With r²SCAN-D4//ωB97X-D3(BJ), we obtain for the gas-phase dissociative electron attachment e⁻ + NbO(OH)3 → NbO(OH)2⁻ + OH (remark: not checked against measurements) a thermochemical threshold E_th(0 K) of 4.30 eV.

Calculations on an O vacancy in the near-interface region of crystalline monoclinic HfO2(001) on amorphous SiO2 (site in the amorphous SiO2 film, 4.8 Å off interface 1, CN = 2 (Si)) with HSE (remark: one site in one model; a metastable level; this method missed its lab check) yield a defect level (+1/0) above E_V of a-SiO2 of 1.70 eV and an energy from the +1/0 transition level up to the amorphous SiO2 CBM of 5.77 eV.

Calculations on the reaction O-H* + HfCl4 → O-HfCl3* + HCl at a full inhibitor layer of 2,2,6,6-tetramethyl-3,5-heptanedione (enol) (bound by Hthd + OH* → C11H19O2* + H2O; 1.7 per nm²) on amorphous HfO2 with 6.7 OH/nm² (1.19 nm² surface unit cell) with r²SCAN+rVV10 (remark: a surface atom is drawn up, over an unknown barrier; an unconfirmed saddle; one patch of a glass that a learned potential made) yield a reacting H–Cl bond distance at the saddle point of 1.30 Å, a reacting Hf–O bond distance at the saddle point of 1.88 Å, a reacting O–H bond distance at the saddle point of 2.00 Å and a reacting Hf–Cl bond distance at the saddle point of 3.78 Å.

With ωB97M(2)//PBE0-D3(BJ), we obtain for the gas-phase reaction Pt(MeCp)Me3 + H2O → PtMe3(OH) + MeCpH (remark: not checked against measurements; the saddle lies below the separated products; the barrier from the reactants' complex may be much higher) a H_TS − ΣH(separated reactants) at 298 K, one step of 103.8 kJ/mol.